Computed values

At the DD-RSH-CAM level, W replacing Al in alpha-AlF3 (remark: spin-orbit coupling matters here, and is left out; less sure for a partly filled d or f shell; the host's gap may be too wide) shows a (+2/+1) defect level above the top of the valence band of 5.79 eV, a (+2/+1) defect level below the bottom of the conduction band of 9.73 eV, a (+1/0) defect level above the top of the valence band of 8.39 eV, a (+1/0) defect level below the bottom of the conduction band of 7.12 eV, a (0/-2) defect level above the top of the valence band of 13.53 eV and a (0/-2) defect level below the bottom of the conduction band of 1.98 eV. At the HSEsol level, a native O interstitial complexed with a native O interstitial in bixbyite In2O3 (lowest formation energy configuration for each q) (remark: not checked against measurements) shows a (0/-2) defect level above the top of the valence band of 2.42 eV, a dε(0/-2)/dP, referenced to the VBM of 4 meV/GPa and a linear pressure coefficient of E_CBM − ε(0/-2) of 30 meV/GPa. At the DFT-HSE06 level, P-for-Se substitution in a suspended 2H Janus WSSe monolayer (remark: depends on the cell's size; such values missed their lab check) shows a (+1/0) defect level above the top of the valence band of -0.24 eV, a (+1/0) defect level below the bottom of the conduction band of 2.47 eV and a vacuum-aligned ε(+1/0) of -6.05 eV. At the DFT-HSE06 level, Ge_S in free-standing monolayer 1T-HfS2 (remark: a shallow level, mostly set by the cell's size; depends on the cell's size; a charge is only barely stable; such values missed their lab check) shows a (+2/+1) defect level above the top of the valence band of 1.55 eV, a (+2/+1) defect level below the bottom of the conduction band of 0.63 eV and a vacuum-aligned ε(+2/+1) of -5.50 eV. According to r2SCAN with HSE06 band edges, Be replacing Zr in polar orthorhombic ZrO2 (remark: the host's gap may be too narrow; the carriers probably lie mostly on the host's atoms) has a (0/-2) defect level above the top of the valence band of 1.50 eV and a (0/-2) defect level below the bottom of the conduction band of 3.99 eV. At the DFT-r2SCAN level, a substitutional nitrogen impurity (N_O) in an amorphous oxide of In and Ga in the atomic ratio 2:1 (where the host O had one 1.81 Å bond to Ga and two bonds to In of 2.14 and 2.28 Å) (remark: a learned potential made the glass; not checked against measurements, and a related check on crystals missed; one site in one model) shows a (+1/-1) defect level above the top of the valence band of 1.15 eV. According to DFT-HSE06, free-standing MoSi2N4 monolayer with Mg at the Si site (remark: such values missed their lab check) has a (0/-1) defect level above the top of the valence band of 0.56 eV, a (0/-1) defect level below the bottom of the conduction band of 1.72 eV and a vacuum-aligned ε(0/-1) of -5.23 eV. According to r2SCAN+rVV10 + spin-orbit coupling, Nb_Zr in free-standing monolayer 1T-ZrS2 (remark: such values missed their lab check) has a (+1/0) defect level above the top of the valence band of 0.92 eV, a (+1/0) defect level below the bottom of the conduction band of 0.57 eV, a vacuum-aligned ε(+1/0) of -5.84 eV, a (0/-1) defect level above the top of the valence band of 1.41 eV, a (0/-1) defect level below the bottom of the conduction band of 0.09 eV and a vacuum-aligned ε(0/-1) of -5.35 eV. At the DFT-HSE06 level, intralayer Se_i in freestanding 1L-WSe2 (2H, biaxial strain ε = −2%) (remark: the same atoms are lower as another defect; such values missed their lab check) shows a (0/-1) defect level above the top of the valence band of 2.00 eV, a (0/-1) defect level below the bottom of the conduction band of 0.15 eV, a vacuum-aligned ε(0/-1) of -3.41 eV, a (-1/-2) defect level above the top of the valence band of 2.41 eV, a (-1/-2) defect level below the bottom of the conduction band of -0.26 eV and a vacuum-aligned ε(-1/-2) of -2.99 eV. At the r2SCAN with HSE06 band edges level, N on F's site in rhombohedral YOF in R-3m (remark: an unsure finite-size correction; the carriers may be the host's own; a charge may not be stable; the host's gap may be too narrow) shows a (+4/+3) defect level above the top of the valence band of 1.10 eV and a (+4/+3) defect level below the bottom of the conduction band of 5.54 eV. According to DD-r2SCAN, N replacing O in alpha-quartz SiO2 in P3221 (total magnetization (μB): 2 for q = +1, 1 for q = 0) has a (+1/0) defect level above the top of the valence band of 3.07 eV and a (+1/0) defect level below the bottom of the conduction band of 7.51 eV. At the DFT-HSE06 level, free-standing WSi2N4 monolayer with N at the W site (remark: such values missed their lab check) shows a (+1/0) defect level above the top of the valence band of 0.29 eV, a (+1/0) defect level below the bottom of the conduction band of 2.35 eV, a vacuum-aligned ε(+1/0) of -5.19 eV, a (0/-1) defect level above the top of the valence band of 1.23 eV, a (0/-1) defect level below the bottom of the conduction band of 1.41 eV and a vacuum-aligned ε(0/-1) of -4.25 eV.